Calculated properties

wurtzite ZnSe in P63mc by DFT (PBEsol) → elastic stiffness coefficient c33 124.3 GPa, elastic stiffness coefficient c44 23.31 GPa, Poisson's ratio νH in the Hill approximation 0.312, longitudinal sound speed in the polycrystalline material 4.389 km/s, speed of sound (shear waves, polycrystal) 2.293 km/s, Debye temperature (elastic) 270.8 K [measured: ZnSe (F-43m): longitudinal speed of sound = 4.58 km/s, transverse speed of sound = 2.46 km/s; ZnSe (sphalerite, F-43m): Debye temperature = 278 K (0 K); ZnSe (zinc blende, F-43m): Poisson's ratio = 0.28]
Ga4AsN3 in P-43m by DFT (PBEsol) → K0 136 GPa
AlBP2 in P3m1 by DFT (PBE) → volume 16.1 Å3/atom
mercury aluminum sulfide (HgAl2S4) in I-4 by DFT (PBE) (remark: doubtful) → direction-averaged hole mass mh (harmonic mean) 2.435 m_0